Computed values

[DFT (r2SCAN)] GeS (R3m) (remark: doubtful: it relaxed to a cell whose proportions differ from the given one's by over 8%; without LO-TO splitting): top zone-centre optical mode = 269 cm-1
[DFT (PBE)] As₂Te₃, 2D sheet, biaxially strained in plane by +2.4%: VBM depth below vacuum = 4.98 eV
[hybrid DFT (HSE06)] Hg₂Mg₄Se₅Te (#156): computed direct gap E_g,dir = 0.583 eV
[PW91] pyrargyrite Ag₃SbS₃ (#161), -2.4% (0001) biaxial strain: m_e* = 0.45 m_0
[DFT (r2SCAN)] TaMo₃C₄ (#221): incompressibility = 346 GPa
[DFT (PBEsol)] Al2InN3 (P-3m1): computed direct gap E_g,dir = 2.916 eV
[GW (G0W0 from PBE)] rock-salt LiBr (Fm-3m): computed direct gap E_g,dir = 7.268 eV; vs observed: band gap = 7.6 eV (rock salt, mostly low-temperature values)
[DFT (PBEsol)] AgIn (#6), +0.8% (001) biaxial strain: cell volume per atom = 20.1 Å³/atom
[GW (G0W0 from PBE)] rock-salt MgSe: computed direct gap E_g,dir = 3.903 eV; vs observed: MgSe (zinc blende, F-43m): band gap = 4.05 eV (300 K)
[PET-OMat-S (machine-learned potential)] CoNi₃Ge₂Si₂ (#6): cell volume per atom = 12.8 Å³/atom
[vdW-DF-cx] BeZn₄S₅ (#119): m_e* = 0.21 m_0
[PET-MAD-S 1.6 (machine-learned potential)] LiNO3 (R-3c), +0.75% uniaxial strain along [11-20]: cell volume per atom = 9.5 Å³/atom